Calculated properties

Crystal  Symmetry  Case  Theory  Remark  Result
LiBa2O3  Immm  -  r2SCAN  -  crystallographic density Dx 5.302 g/cc; average nearest-neighbour interatomic distance 2.287 Å; lattice constant a 3.739 Å; b-axis length 4.048 Å; c-axis length 13.64 Å; average nearest-neighbor distance at the 4-coordinate Li site 2.085 Å
CdCaSrTeO6  Cm  -  MACE-MPA-0+D3(BJ) (machine-learned potential)  -  cell volume per atom 13.6 Å³ per atom
PtCoGeSi  Pmc21  -  MACE-MPA-0 (machine-learned potential)  -  heat of formation -0.49 eV/atom
Zn2Mg5O7  I4/mmm  under an applied pressure of 5 GPa  PET-MAD-S 1.6+D3(BJ) (machine-learned potential)  -  Tr(κL)/3 at 300 K 24.95 W m⁻¹ K⁻¹; basal-plane (⊥ c) lattice thermal conductivity at T = 300 K 29.26 W m⁻¹ K⁻¹; mean κ_lat of the monoisotopic crystal at T = 300 K 26.17 W m⁻¹ K⁻¹
CaNaP  P4/nmm  -  r2SCAN  doubtful  directional harmonic mean hole mass ⟨1/mh*⟩⁻¹ 0.465 m_0
AuPtAg10  Fmmm  +3% isotropic strain within the (100) plane  PBEsol  -  lowest zone-center optical phonon frequency (negative if imaginary) 40.67 cm-1
VO2  Fm-3m  -  LDA+U  -  magnetic moment 0.34 μB per atom
Sn2Cd2P3Sb  C2  +1.5% isotropic strain within the (010) plane  PBEsol  -  lowest zone-center optical phonon frequency (negative if imaginary) 48.71 cm-1
AlGa4As3N2  C2  -  PET-OMat-S+D3(BJ) (machine-learned potential)  -  G_VRH 59.00 GPa; E_VRH 147.1 GPa; Γ-point frequency of the computational cell's topmost phonon branch 590.8 cm-1; enthalpy of mixing ΔH_mix from the I-4 end members Ga4AlN5 and Ga4AlAs5 145.7 meV atom⁻¹; Poisson's ratio (Voigt–Reuss–Hill average) 0.246; polycrystalline longitudinal elastic wave velocity vl 5.705 km/s
Mn2Ba3S6  I4/mmm  -  PET-OMat-S (machine-learned potential)  -  c44 17.77 GPa; Poisson's ratio (Voigt–Reuss–Hill average) 0.314; polycrystalline longitudinal elastic wave velocity vl 4.236 km/s; transverse wave speed cT in a polycrystalline solid 2.208 km/s; Debye temperature ΘD from the average sound velocity 249.1 K
TiCrSn2O8  Immm  -  PBEsol  -  polycrystalline longitudinal elastic wave velocity vl 7.694 km/s; transverse wave speed cT in a polycrystalline solid 4.097 km/s; Debye temperature ΘD from the average sound velocity 612.5 K
IrRu3  P-6m2  -  PBEsol  -  ρph(300 K) in the ab plane 7.020 μΩ-cm; 300 K lattice-scattering resistivity along c 8.269 μΩ-cm; electron-phonon interaction constant lambda 0.396; electron mean free path at 300 K 7.856 nm
Mg3CdO4  R-3m  -  PBEsol0  -  calculated band-gap energy 4.59 eV
Ga2In4As3Sb3  P3m1  +1% uniaxial deformation along [1-100]  PET-OMat-S (machine-learned potential)  -  cell volume per atom 31.3 Å³ per atom
Al5Ru  P-3m1  -  r2SCAN  -  lowest zone-center optical phonon frequency (negative if imaginary) 79.72 cm-1
Ga2Ni3Mn  P-3m1  +0.75% isotropic strain within the (0001) plane  LDA  -  DOS near EF (about ±0.2 eV) 0.609 states/eV per atom; spin polarization around the Fermi energy -26.52 %; largest local spin magnetic moment μ_spin 3.365 μB